First-principles data

W4Mo3 (R3m), (11-20) surface, 11.1 Å film | PBEsol | E_surf: 3.40 J m⁻²
NbRhAu (I4mm), (100) slab, d_slab = 8.4 Å | r²SCAN+D3(BJ) | E_surf: 2.88 J m⁻²
MgHg2Zn2Te5 (Imm2), (100) slab, d_slab = 6.7 Å | PBEsol | computed bandgap: 0.95 eV
LaAlWO6 (P312) | PBEsol | bulk modulus: 149 GPa
RbICl (Cmcm) | MACE-MPA-0 (machine-learned potential) | E_form: -1.35 eV per atom
Y2FeIr4P3 (P-4m2) | r²SCAN+rVV10 | density of states within about 0.4 eV of the Fermi energy: 0.282 states/eV per atom | electron spin polarization in an energy window around EF: -0.16 % | max. atomic spin moment ms: 2.769 μB
Ni2AlP (P21/c), (010) surface, 10.9 Å film | HISS | computed bandgap: 0.00 eV
B11 TiAg (P4/nmm), Cu substituting for Ag, 1 in 16 | vdW-DF2 | density of states within about 0.4 eV of the Fermi energy: 0.704 states/eV per atom